Simulation summary

Q: What does DFT-PBE give for Zr2SiGe (Pmmm)?
A: The lowest zone-center optical phonon frequency (negative if imaginary) is 86.61 1/cm.

Q: What does PET-OMAD-S (machine-learned potential) give for Au1 C6 (P6/mmm)?
A: The lowest zone-center optical phonon frequency (negative if imaginary) is -48.75 1/cm.

Q: What does DFT-PBE give for B2 Nb1 Ta1 (R-3m)?
A: The lowest zone-center optical phonon frequency (negative if imaginary) is 183.3 1/cm.

Q: What does DFT-PBEsol give for Cd2 S1 Se1 (P4/mmm)?
A: The lowest zone-center optical phonon frequency (negative if imaginary) is 25.23 1/cm.

Task: estimate the DFT-PBEsol result for As1 Na3 (Fm-3m).
Answer: lowest zone-center optical phonon frequency (negative if imaginary) 92.34 1/cm

Q: What does DFT-PBEsol give for B1 HfC (+1% biaxial strain in the (001) plane)?
A: The lowest zone-center optical phonon frequency (negative if imaginary) is 420.7 1/cm.

Q: What does DFT-r2SCAN give for Ge5 Si1 (Imm2) (-0.75% biaxial strain in the (001) plane)?
A: The lowest zone-center optical phonon frequency (negative if imaginary) is 84.92 1/cm.

Q: What does DFT-PBEsol give for Mg2 S1 Te1 (P3m1) (-1% biaxial strain in the (11-20) plane)?
A: The lowest zone-center optical phonon frequency (negative if imaginary) is 58.76 1/cm.

Q: What does MACE-MPA-0 (machine-learned potential) give for Hf1 O6 Pb2 Ti1 (R3m)?
A: The lowest zone-center optical phonon frequency (negative if imaginary) is -30.69 1/cm.

Task: estimate the PET-OMat-S (machine-learned potential) result for Al1 C2 Nb1 (P3m1) (remark: doubtful).
Answer: lowest zone-center optical phonon frequency (negative if imaginary) 122.1 1/cm

Task: estimate the PET-OMat-S (machine-learned potential) result for Ge1 Ni2 Pd2 Si3 (Pm).
Answer: lowest zone-center optical phonon frequency (negative if imaginary) 107.5 1/cm

Task: estimate the MACE-MPA-0 (machine-learned potential) result for Bi1 Mn1 Sn1 (Fmmm).
Answer: lowest zone-center optical phonon frequency (negative if imaginary) 63.42 1/cm

Q: What does MACE-MPA-0 (machine-learned potential) give for Cd1 Li2 Mn3 O8 (R-3m)?
A: The lowest zone-center optical phonon frequency (negative if imaginary) is 91.17 1/cm.

Task: estimate the DFT (LDA) result for Ge1 Hf1 (P-3m1).
Answer: lowest zone-center optical phonon frequency (negative if imaginary) 90.78 1/cm

Q: What does PBE+D3(BJ) give for Pt1 S4 Ti1 (P2/m)?
A: The lowest zone-center optical phonon frequency (negative if imaginary) is -202.8 1/cm.

Q: What does PBE+D3(BJ) give for As2Se3 (R-3m)?
A: The lowest zone-center optical phonon frequency (negative if imaginary) is 67.60 1/cm.